Calculated properties

crystal  space group  case  method  remark  VBM depth below vacuum [eV]  lab value
thortveitite-type calcium pyroarsenate  C2/m  (110) surface, 2 O termination above Ca, from the bulk band edges  hybrid DFT (HSE06)  -  7.7  -
Na₂O₄Os  P-62m  (10-10) surface, O termination above O and NaOs, from the bulk band edges  DFT (r2SCAN)  -  5.5  -
marcasite lithium superoxide  Pnnm  (101) surface, O termination above Li, from the bulk band edges  DFT (r2SCAN)  -  4.9  -
CuAu-ordered GaAlN2  P-4m2  (100) surface, ending in AlN over GaN, from the bulk band edges  DFT (r2SCAN)  -  6.1  -
vanadium monoxide  Pmmn  (101) surface, VO termination above VO, from the bulk band edges  r2SCAN+U  -  2.2  -
AsBaCaMgSb  Cmc2₁  (010) surface, Ba termination above Sb, from the bulk band edges  r2SCAN+rVV10  -  3.1  -
ordered Ge₀.₁₈₇₅Si₀.₈₁₂₅  P1  (12-1) surface, Ge₂Si₆ termination above GeSi₇, from the bulk band edges  hybrid DFT (HSE06)  -  5.2  -
enargite-type copper selenophosphate  -  (010) surface, Cu₂Se₂ termination above PSe, from the bulk band edges  DFT (r2SCAN)  -  4.8  -
AgAlSSe  I2₁2₁2₁  (101) surface, Ag termination above S, from the bulk band edges  DFT (r2SCAN)  -  6.0  -
As₄Ba₃  Fdd2  (010) surface, BaAs termination above BaAs₂, from the bulk band edges  hybrid DFT (HSE06)  -  3.5  -
Zn3V4(PO4)6  P-1  (010) surface, ending in O (out of VO3) over VO2 (out of VO3) and P, from the bulk band edges  hybrid DFT (HSE06)  -  7.1  -
ordered GaSb₀.₂₅As₀.₇₅  P-43m  (210) surface, a half layer of Ga termination above SbAs, from the bulk band edges  hybrid DFT (HSE06)  -  4.8  -
Gd4Zr3O12  P-1  (01-2) surface, ending in 2 O over O, from the bulk band edges  DFT (r2SCAN)  -  6.4  -
ordered Ge₀.₃₁₂₅Si₀.₆₈₇₅  P1  (001) surface, a half layer of Ge termination above Si, Ge and Ge, from the bulk band edges  DFT (r2SCAN)  -  4.9  -
trigonal tellurium  -  (10-10) surface, Te termination above Te and Te, from the bulk band edges  r2SCAN+rVV10  -  4.7  Te (P3121): ionisation energy 4.9 eV (photoemission threshold)
BMn₃O₅  Pbam  (001) surface, Mn₃O₄ termination above Mn₃O₆B₂, from the bulk band edges  r2SCAN+U  -  4.8  -
Ba2YTaO6  Fm-3m  (111) surface, ending in half a plane of Y over BaO3, from the bulk band edges  DFT (r2SCAN)  -  3.1  -
chromium metaphosphate  P2₁/c  (010) surface, O termination above PO, from the bulk band edges  hybrid DFT (HSE06)  -  9.6  -
AlNOZn  Pmc2₁  (010) surface, Zn termination above N, from the bulk band edges  DFT (r2SCAN)  -  6.2  -
Ca2MnO4  I4/mmm  (101) surface, ending in O over Ca, from the bulk band edges  hybrid DFT (HSE06)  -  6.0  -
BaFe2(PO4)2  P1  (001) surface, ending in Fe over 3 O, from the bulk band edges  hybrid DFT (HSE06)  -  5.7  -
NdTe₂Tl  R-3m  (0001) surface, a half layer of Tl termination above Te, from the bulk band edges  hybrid DFT (HSE06)  4f levels left out  3.6  -
MgNiO₂  I4₁/amd  (100) surface, MgNiO₂ termination above MgNiO₂, from the bulk band edges  hybrid DFT (HSE06)  -  5.8  -
CoO₄PdZn  Imma  (101) surface, Zn termination above 3 O, from the bulk band edges  hybrid DFT (HSE06)  -  6.8  -